{"formula": "amorphous In-Ga-Zn oxide (In:Ga:Zn = 1:1:2)", "case": "Zn atom (bonded to 4 O; 3.02 Å from the defect) at interstitial H (charge -1; as a hydroxyl; nearest metals Zn at 2.5 Å, In at 2.6 Å, Zn at 2.6 Å, Zn at 2.9 Å and Zn at 3.0 Å)", "xc": "HSE06 on r2SCAN geometries", "remark": "such values missed their lab check; a learned potential made the glass; it may ionize in a larger cell; metals trap two of the electrons, and in HSE06 such forms are almost never as stable as charge +1; includes a lasting rearrangement of the glass", "C_Q(⁶⁷Zn) [MHz]": 26.9}
{"formula": "amorphous InGaZnO4", "case": "Zn atom (bonded to 4 O; 3.95 Å from the defect) at interstitial H (charge -1; as a hydroxyl; nearest metals Zn at 2.2 Å, Zn at 2.4 Å, In at 2.8 Å, Ga at 2.9 Å and Zn at 3.1 Å)", "xc": "LAK on r2SCAN geometries", "remark": "such values missed their lab check; a learned potential made the glass; metals trap two of the electrons, and in HSE06 such forms are almost never as stable as charge +1; includes a lasting rearrangement of the glass", "C_Q(⁶⁷Zn) [MHz]": 31.6}
{"formula": "a-InZnO (In:Zn = 1:3)", "case": "Zn atom (bonded to 4 O; 3.31 Å from the defect) at interstitial H (charge -1; as a hydroxyl; nearest metals Zn at 2.3 Å, Zn at 2.5 Å, Zn at 2.6 Å, In at 2.7 Å and Zn at 3.0 Å)", "xc": "HSE06 on r2SCAN geometries", "remark": "such values missed their lab check; a learned potential made the glass; it may ionize in a larger cell; metals trap two of the electrons, and in HSE06 such forms are almost never as stable as charge +1", "C_Q(⁶⁷Zn) [MHz]": 22.6}
{"formula": "In-Ga-Zn oxide (amorphous, 4:2:3 metal atomic ratio)", "case": "Zn atom (bonded to 4 O; 2.37 Å from the defect) at interstitial H (charge -1; as a hydroxyl; nearest metals Zn at 2.4 Å, Zn at 2.6 Å, Ga at 2.7 Å, In at 2.8 Å and In at 2.8 Å)", "xc": "HSE06 on r2SCAN geometries", "remark": "such values missed their lab check; a learned potential made the glass; metals trap two of the electrons, and in HSE06 such forms are almost never as stable as charge +1", "C_Q(⁶⁷Zn) [MHz]": 26.2}
{"formula": "In-Ga-Zn oxide (amorphous, 1:1:4 metal atomic ratio)", "case": "Zn atom (bonded to 4 O at 1.96 to 1.99 Å), defect-free, melt-quenched sample 3", "xc": "LAK on r2SCAN geometries", "remark": "such values missed their lab check; a learned potential made the glass", "C_Q(⁶⁷Zn) [MHz]": 14.5}
{"formula": "In-Ga-Zn oxide (amorphous, 1:3:2 metal atomic ratio)", "case": "Zn atom (bonded to 3 O; to 5 O without the defect; 2.42 Å from the defect) at interstitial H (charge -1; as H on metal; nearest metals Ga at 1.6 Å, Ga at 2.4 Å, Zn at 2.4 Å, Ga at 2.8 Å and Zn at 2.9 Å)", "xc": "DFT (r2SCAN)", "remark": "such values missed their lab check; a learned potential made the glass; usually not the lowest form at this charge; includes a lasting rearrangement of the glass; the sign means little, as η is near 1", "C_Q(⁶⁷Zn) [MHz]": 44.2, "quadrupolar asymmetry parameter η_Q": 0.92}
{"formula": "amorphous In-Zn oxide (In:Zn = 1:1)", "case": "Zn atom (bonded to 4 O; 2.46 Å from the defect) at an O vacancy holding one H (charge +1; as H on metal; the missing O was bonded to 1 In and 3 Zn; nearest metals Zn at 1.7 Å, In at 2.2 Å, Zn at 2.4 Å, Zn at 2.5 Å and In at 3.3 Å)", "xc": "LAK on r2SCAN geometries", "remark": "such values missed their lab check; a learned potential made the glass", "C_Q(⁶⁷Zn) [MHz]": 29.7}
{"formula": "In-Ga-Zn oxide (amorphous, 5:1:6 metal atomic ratio)", "case": "Zn atom (neighbours O at 1.92, 1.94, 1.97 and 2.03 Å; nearest metal Zn at 2.89 Å; 2.39 Å from the defect) at interstitial H (charge +1; as a hydroxyl; nearest metals Zn at 2.4 Å, Zn at 2.6 Å, In at 2.7 Å, In at 2.9 Å and Zn at 3.0 Å)", "xc": "DFT (r2SCAN)", "remark": "such values missed their lab check; a learned potential made the glass", "C_Q(⁶⁷Zn) [MHz]": 13.0, "quadrupolar asymmetry parameter η_Q": 0.76}
{"formula": "In-Ga-Zn oxide (amorphous, 2:1:1 metal atomic ratio)", "case": "Zn atom (bonded to 4 O; 3.60 Å from the defect) at an O vacancy holding one H (charge +1; as H on metal; the missing O was bonded to 3 In and 1 Zn; nearest metals Zn at 1.9 Å, In at 2.2 Å, In at 2.4 Å, In at 2.6 Å and In at 3.5 Å)", "xc": "HSE06 on r2SCAN geometries", "remark": "such values missed their lab check; a learned potential made the glass", "C_Q(⁶⁷Zn) [MHz]": 24.6}
{"formula": "a-GaZnO (Ga:Zn = 1:2)", "case": "Zn atom (bonded to 4 O; 3.51 Å from the defect) at an O vacancy holding one H (charge -1; as H on metal; the missing O was bonded to 2 Ga and 1 Zn; nearest metals Zn at 1.6 Å, Ga at 1.8 Å, Zn at 3.0 Å, Ga at 3.2 Å and Zn at 3.3 Å)", "xc": "LAK on r2SCAN geometries", "remark": "such values missed their lab check; a learned potential made the glass; metals trap two of the electrons, and in HSE06 such forms are almost never as stable as charge +1; the sign means little, as η is near 1", "C_Q(⁶⁷Zn) [MHz]": 22.7}
{"formula": "a-InZnO (In:Zn = 1:5)", "case": "Zn atom (bonded to 4 O; 3.16 Å from the defect) at an O vacancy (charge +2; the missing O was bonded to 2 In and 2 Zn; nearest metals In at 1.8 Å, Zn at 2.2 Å, Zn at 2.5 Å, In at 2.9 Å and Zn at 3.2 Å)", "xc": "LAK on r2SCAN geometries", "remark": "such values missed their lab check; a learned potential made the glass", "C_Q(⁶⁷Zn) [MHz]": 16.7}
{"formula": "In-Ga-Zn oxide (amorphous, 3:1:2 metal atomic ratio)", "case": "Zn atom (bonded to 4 O; 2.90 Å from the defect) at interstitial H (charge -1; as H on metal; nearest metals Zn at 1.7 Å, In at 2.0 Å, Ga at 2.9 Å, Zn at 2.9 Å and Zn at 3.2 Å)", "xc": "HSE06 on r2SCAN geometries", "remark": "such values missed their lab check; a learned potential made the glass; usually not the lowest form at this charge", "C_Q(⁶⁷Zn) [MHz]": -20.4}
{"formula": "In-Ga-Zn oxide (amorphous, 1:3:6 metal atomic ratio)", "case": "Zn atom (bonded to 4 O; 3.54 Å from the defect) at interstitial H (charge -1; as H on metal; nearest metals Zn at 1.7 Å, In at 1.8 Å, In at 2.7 Å, Zn at 3.3 Å and In at 3.4 Å)", "xc": "DFT (r2SCAN)", "remark": "such values missed their lab check; a learned potential made the glass; usually not the lowest form at this charge", "C_Q(⁶⁷Zn) [MHz]": -12.1, "quadrupolar asymmetry parameter η_Q": 0.72}
{"formula": "In-Ga-Zn oxide (amorphous, 5:1:3 metal atomic ratio)", "case": "Zn atom (bonded to 4 O; to 5 O without the defect; 2.29 Å from the defect) at an O vacancy (charge +2; the missing O was bonded to 1 In, 1 Ga and 2 Zn; nearest metals Zn at 2.0 Å, Zn at 2.3 Å, In at 2.6 Å, Ga at 2.9 Å and Ga at 3.2 Å)", "xc": "HSE06 on r2SCAN geometries", "remark": "such values missed their lab check; a learned potential made the glass; includes a lasting rearrangement of the glass", "C_Q(⁶⁷Zn) [MHz]": 25.1}
{"formula": "In-Ga-Zn oxide (amorphous, 1:2:1 metal atomic ratio)", "case": "Zn atom (bonded to 4 O; 3.59 Å from the defect) at an O vacancy holding one H (charge +1; as H on metal; the missing O was bonded to 3 Ga; nearest metals Ga at 1.9 Å, Ga at 2.3 Å, Ga at 2.3 Å, Zn at 2.5 Å and Ga at 3.4 Å)", "xc": "HSE06 on r2SCAN geometries", "remark": "such values missed their lab check; a learned potential made the glass", "C_Q(⁶⁷Zn) [MHz]": 33.6}
{"formula": "amorphous In-Ga-Zn oxide (In:Ga:Zn = 2:1:2)", "case": "Zn atom (bonded to 4 O; 3.37 Å from the defect) at an O vacancy (charge +2; the missing O was bonded to 2 In and 1 Zn; nearest metals In at 2.1 Å, In at 2.4 Å, Zn at 2.7 Å, Ga at 3.1 Å and Zn at 3.4 Å)", "xc": "LAK on r2SCAN geometries", "remark": "such values missed their lab check; a learned potential made the glass", "C_Q(⁶⁷Zn) [MHz]": -14.3}
{"formula": "amorphous In-Ga-Zn oxide (In:Ga:Zn = 2:1:3)", "case": "Zn atom (bonded to 3 O and 1 H; to 4 O without the defect; 2.01 Å from the defect) at an O vacancy holding one H (charge +1; as H on metal; the missing O was bonded to 1 In, 1 Ga and 2 Zn; nearest metals Ga at 1.8 Å, Zn at 2.0 Å, Zn at 2.4 Å, In at 2.6 Å and Zn at 3.5 Å)", "xc": "LAK on r2SCAN geometries", "remark": "such values missed their lab check; a learned potential made the glass", "C_Q(⁶⁷Zn) [MHz]": 29.3}